{"formula": "OH-terminated m-HfO2(-111) (terminal OH: 2.3 nm⁻², bridging OH: 2.3 nm⁻²)", "case": "C atom (bonded to 3 H and C) of intact adsorbed acetic acid, areal coverage of 0.76 per square nanometer", "xc": "HSE06 ΔSCF on r2SCAN+rVV10 geometries", "remark": "its lab check passed, but had no case like this; at best metastable, as a reacted form is lower", "C 1s core ionization energy (relative to the vacuum level of the surface with no adsorbate, calibrated using one experimental peak) [eV]": 290.83}
{"formula": "Mo(110)-(2×1)-O (θ = 1/2, 3-fold hollow sites)", "case": "C atom (bonded to 3 H and O; C-O 1.40 Å; one of 2 alike) of intact adsorbed Hf(OMe)4, areal coverage of 0.89 per square nanometer", "xc": "PBEsol ΔSCF on r2SCAN+rVV10 geometries", "remark": "its lab check passed, but had no case like this; the hole is probably overscreened in this small cell", "Fermi-referenced C 1s XPS binding energy calibrated to a single measured peak [eV]": 286.39}
{"formula": "Al2O3(0001) (α phase, clean surface)", "case": "C atom (in C2H6N; bonded to 3 H and N; one of 2 alike) of reacted SiMe2(NMe2)2 (split into C4H12NSi (on Al and O) and C2H6N (on Al)), areal coverage of 0.73 per square nanometer", "xc": "HSE06 ΔSCF on r2SCAN+rVV10 geometries", "remark": "its lab check passed, but had no case like this; other products may be lower", "C 1s core ionization energy (relative to the vacuum level of the surface with no adsorbate, calibrated using one experimental peak) [eV]": 289.88}
{"formula": "adsorbate-free Ru (0001) facet", "case": "C atom (in C3H7Cl2Si; bonded to 2 H, C and Si) of reacted Si(nPr)Cl3 (split into C3H7Cl2Si (on Ru) and Cl (on Ru)), areal coverage of 0.99 per square nanometer", "xc": "r2SCAN ΔSCF on r2SCAN+rVV10 geometries", "remark": "its lab check passed, but had no case like this; other products may be lower", "Fermi-referenced C 1s XPS binding energy calibrated to a single measured peak [eV]": 283.97}
{"formula": "dehydrated amorphous SiO2 with strained, exposed Si sites and 1.4 free OH/nm²", "case": "C atom (bonded to 2 H, C and P) of intact adsorbed BuPO3H2, areal coverage of 0.69 per square nanometer", "xc": "PBEsol ΔSCF on r2SCAN+rVV10 geometries", "remark": "its lab check passed, but had no case like this; one small patch, and a learned potential made the glass; the surface is metastable, as it has a lower form; at best metastable, as a reacted form is lower", "C 1s core ionization energy (relative to the vacuum level of the surface with no adsorbate, calibrated using one experimental peak) [eV]": 291.89}
{"formula": "adsorbate-free W (110) facet", "case": "C atom (bonded to O and 2 C, and to W of the surface) of intact adsorbed acetone, areal coverage of 0.88 per square nanometer", "xc": "RPBE ΔSCF on r2SCAN+rVV10 geometries", "remark": "its lab check passed, but had no case like this", "Fermi-referenced C 1s XPS binding energy calibrated to a single measured peak [eV]": 285.12}
{"formula": "gaseous tetraisopropoxozirconium (Zr(OiPr)4)", "case": "C atom (bonded to H, O and 2 C; one of 4 alike), free gas-phase molecule", "xc": "RPBE ΔSCF on r2SCAN+rVV10 geometries", "remark": "its lab check passed, but lacked some of these elements", "C 1s core ionization energy (vacuum-level reference, calibrated using one measured peak) [eV]": 291.61, "C 1s core-level shift with respect to C bound to 4 H atoms in gaseous CH4 [eV]": 0.77}
{"formula": "β-Si3N4 (0001) surface without adsorbates", "case": "C atom (in C2H5Zn; bonded to 2 H, C and Zn, and to Si of the surface) of reacted ZnEt2 (split into C2H5Zn (on N and Si) and C2H5 (on Si)), areal coverage of 0.67 per square nanometer", "xc": "r2SCAN ΔSCF on r2SCAN+rVV10 geometries", "remark": "its lab check passed, but had no case like this; the surface is metastable, as it has a lower form; other products may be lower", "C 1s core ionization energy (relative to the vacuum level of the surface with no adsorbate, calibrated using one experimental peak) [eV]": 290.19}
{"formula": "adsorbate-free Ir (111) facet", "case": "C atom (bonded to 2 H, C and S) of intact adsorbed EtSH, areal coverage of 0.98 per square nanometer", "xc": "RPBE ΔSCF on r2SCAN+rVV10 geometries", "remark": "its lab check passed, but had no case like this", "Fermi-referenced C 1s XPS binding energy calibrated to a single measured peak [eV]": 284.90}
{"formula": "Si(111), with one H on each top Si atom", "case": "C atom (in C2H5O2; bonded to 3 H and C) of reacted acetic acid (turned into C2H5O2 (with H from the slab, on Si)), coverage 0.87 per nm²", "xc": "HSE06 ΔSCF on r2SCAN+rVV10 geometries", "remark": "other products may be lower", "C 1s core ionization energy (relative to the vacuum level of the surface with no adsorbate, calibrated using one experimental peak) [eV]": 290.04}
{"formula": "adsorbate-free Rh (111) facet", "case": "C atom (in C6H5CoO; bonded to O and Co, and to 3 Rh of the surface) of the adsorbed product of the step CoCp(CO)2 → Co(C5H5)(CO)* + CO*, areal coverage of 1.01 per square nanometer", "xc": "RPBE ΔSCF on r2SCAN+rVV10 geometries", "remark": "its lab check passed, but had no case like this; the product may have lower forms", "Fermi-referenced C 1s XPS binding energy calibrated to a single measured peak [eV]": 285.31}
{"formula": "gaseous diethylselenium (SeEt2)", "case": "C atom (bonded to 2 H, C and Se; one of 2 alike), free gas-phase molecule", "xc": "HSE06 ΔSCF on r2SCAN+rVV10 geometries", "remark": "its lab check passed, but lacked some of these elements", "C 1s core ionization energy (vacuum-level reference, calibrated using one measured peak) [eV]": 290.86, "C 1s core-level shift with respect to C bound to 4 H atoms in gaseous CH4 [eV]": 0.02}